DFT results

- NH₂/NH-terminated amorphous Si₃N₄ (4.3 NH₂/nm², 4.3 NH/nm²), reaction N-H* + Ru(EtCp)(dmpd) → N-Ru(EtCp)* + Hdmpd (Ru(EtCp)(dmpd) = (2,4-dimethylpentadienyl)(ethylcyclopentadienyl)ruthenium), 1.16 nm² periodic slab model: optB88-vdW//r2SCAN+rVV10 (remark: not checked against measurements; its edge-sharing tetrahedra may be unusually reactive; one patch of a glass that a learned potential made; the slab has a lower form) reaction energy to the adsorbed products, relative to the separated reactants -0.50 eV, reaction energy from the separated reactants to the separated products 1.37 eV, E_des of the gaseous product 1.87 eV
- α-quartz silicon dioxide, interstitial Cr atom (Crᵢ), growth conditions chosen to minimise the dopant's formation energy, Cr chemical potential 0 eV referenced to the element: r2SCAN with HSE06 band edges (remark: a lower state may be missing; an unsure finite-size correction; not checked against measurements) E_form at the VBM (q = +3) -5.93 eV, E_form at the VBM (q = +2) -5.26 eV, E_form at the VBM (q = -3) 27.13 eV
- wurtzite AlN (P63mc), Mg on Al's site next to a vacancy of Al, in its lowest form at each charge: r²SCAN (remark: the spin is unsure; the pair may not be bound; its two charges lie on unlike sites or axes; not checked against measurements) (−/2−) charge transition level above the VBM 1.83 eV, pressure coefficient of the (-1/-2) charge transition level with respect to the valence band edge 4 meV/GPa, pressure derivative of the (-1/-2) level depth below the conduction-band minimum 38 meV/GPa
- wurtzite AlN co-doped with Mg (16.7% of cation sites) and Si (16.7% of cation sites), cell relaxed to zero stress, single Al₃₂Mg₈Si₈N₄₈ SQS, all units switched together via the layered hexagonal phase: DFT-LDA (remark: the same calculation in r2SCAN+rVV10 missed its lab check; real films switch at far lower fields) forward intrinsic coercive field (maximum-slope estimate from the switching path) 29.3 MV/cm, intrinsic coercive field for backward switching, from the steepest slope of the energy path 29.2 MV/cm
- bare Mo(110), reaction AlMe2(OiPr) → C5H12AlO* + H* (by C-H scission; AlMe2(OiPr) = isopropoxodimethylaluminium), 1.12 nm² cell: rev-vdW-DF2//r2SCAN+rVV10 (remark: r2SCAN+rVV10 missed its lab check on barriers; a lower path may exist; other bonds change too) activation barrier from the adsorbed state 0.28 eV, ETS − E(separated reactants) -2.22 eV, largest on-path barrier, referenced to a local minimum along the path 0.46 eV
- dissociation of surface-bound cyclo[CCHCHCHCH] into cyclo[CCCHCHCH]* and H* on Al₃Ta(110) terminated by Al: RPBE//rev-vdW-DF2 (remark: not checked against measurements) reaction energy at infinite separation of the adsorbed species 0.86 eV
- OH-terminated disordered RuO₂ layer on Ru(0001) at 3.8 OH/nm², modelling native ruthenium oxide, reaction O-H* + Hf(NMe2)4 → O-Hf(NMe2)3* + HNMe2 (Hf(NMe2)4 = tetrakis(dimethylamido)hafnium) at a full inhibitor layer of aniline (bound by aniline + OH* → C6H6N* + H2O; 3.8 per nm²), less one molecule per cell,, 1.57 nm² periodic slab model: r2SCAN+rVV10 (remark: not checked against measurements; its electronic state is in doubt; one patch of a glass that a learned potential made) reaction energy to the adsorbed products, relative to the separated reactants -1.50 eV, reaction energy from the separated reactants to the separated products -0.94 eV
- [CeF₆]²⁻ in aqueous solution, six-coordinate octahedral, total spin 0: B3LYP-D4/C-PCM with no outer waters bond distance between Ce and F 2.181 Å
- Pd + In system (two neutral atoms in free space), minimum-energy electronic state among those found: scalar-relativistic r2SCAN HOMO energy at 0.35 Å -4.66 eV, HOMO energy at 0.4 Å -4.10 eV, HOMO energy at 0.45 Å -4.45 eV, HOMO energy at 0.5 Å -5.01 eV, HOMO energy at 0.6 Å -4.54 eV, HOMO energy at 0.7 Å -2.44 eV
- wurtzite Al₀.₇₅Sc₀.₂₅N with Ca on 4.17% of the cation sites and O on 4.17% of the anion sites, fully relaxed, single Al₃₄Sc₁₂Ca₂N₄₆O₂ SQS, single domain: HSE (remark: not checked against measurements) piezoelectric tensor element e33 2.24 C/m2, piezoelectric tensor element e31 -0.71 C/m2, piezoelectric tensor element e15 -0.29 C/m2, clamped-film piezoelectric coefficient e31,f -1.92 C/m2
- gaseous AuBr3, name: gold tribromide: B2GP-PLYP-D3(BJ)//ωB97X-D3(BJ) (remark: not checked against measurements) ionization energy without geometry relaxation 10.07 eV, AIE (cation rearranges) 9.22 eV, electron affinity (vertical) 3.98 eV, adiabatic electron affinity (EA_a) 4.31 eV, VDE of the anion 4.51 eV
- W(110), with half a layer of O in threefold hollows (2×1), reaction H2 → H* + H*, 1.13 nm² cell: r2SCAN+rVV10 (remark: this method missed its lab check on barriers; the saddle may be that of another motion) activation barrier from the adsorbed state 0.07 eV, ETS − E(separated reactants) 0.01 eV